DFT results

the aqueous cleavage of the Ga-O bond of Ga(OH)2(H2O)-OIn(OH)2(H2O) (a cluster model of an oxide of In, Ga, Zn or Sn, such as IGZO or ITO) by oxalic acid (3 further explicit waters, etchant at 1 mol/L, a path on which the metal first binds the new group) was studied in ωB97M-V/SMD//B3LYP-D4 (remark: this method missed its lab check; the metal has fewer neighbors than in many solids, so may react far more easily than its film; the metal may hold too few waters; ωB97M-V's barriers on metals are below measured ones; forms with a further bridge, which can be much lower, were left out), where its contribution of the gas-phase electronic energy to Δ‡G at T = 25 °C equals 69.5 kJ mol⁻¹, its implicit solvation term in ΔG‡ (25 °C) equals -22.7 kJ mol⁻¹, its ZPE contribution to ΔG‡ at 25 °C equals -2.6 kJ mol⁻¹, its thermal enthalpy correction to ΔG‡ (excluding ZPE) at 25 °C equals 0.2 kJ mol⁻¹ and its entropic barrier −TΔS‡ at 25 °C equals -1.4 kJ mol⁻¹.